With r2SCAN, we obtain for La2NiZn (Amm2) a G of 8 GPa and a Young's modulus of 24 GPa.
Calculations on Sc3Mg2Tc (P-3m1) with r2SCAN yield a G of 27 GPa and a Young's modulus of 74 GPa.
Calculations on MgGa2Se2S2 (R-3m) with r2SCAN+rVV10 yield a G of 22 GPa and a Young's modulus of 56 GPa.
Calculations on Na3Sn4S8 (C2/m) with r2SCAN+rVV10 yield a G of 22 GPa and a Young's modulus of 55 GPa.
With r2SCAN, we obtain for Zr4NiP (P4/mcc) a G of 52 GPa and a Young's modulus of 137 GPa.
Calculations on SbTe2Se6 (P-1) with r2SCAN+rVV10 yield a G of 6 GPa and a Young's modulus of 17 GPa.
With r2SCAN, we obtain for Cr23C6-type Fe23C6 a G of 89 GPa and a Young's modulus of 236 GPa.
Calculations on Cu2CdSiTe4 (Pmn21) with r2SCAN+rVV10 yield a G of 24 GPa and a Young's modulus of 62 GPa.